According to ωB97M-V//ωB97X-D3(BJ), the vapor-phase elimination of atomic Cl from TiCl4(AsH3) to give TiCl3(AsH3) (remark: not checked against measurements) has a D_0 of 3.08 eV.

According to B2GP-PLYP-D3(BJ)//ωB97X-D3(BJ), the gas-phase dissociation SrS → Sr + S (remark: not checked against measurements) has a D_0 of 3.50 eV.

At the PBE0-D3(BJ)//ωB97X-D3(BJ) level, the gas-phase dissociation Hf(OEt) → Hf + OEt (remark: not checked against measurements; an atom's spin-orbit lowering may be too small; a structure keeps a stray imaginary mode) shows a D_0 of 5.06 eV.

According to PBE0-D3(BJ)//ωB97X-D3(BJ), the gas-phase dissociation Mo(NMe2) → Mo + NMe2 (remark: not checked against measurements) has a D_0 of 2.11 eV.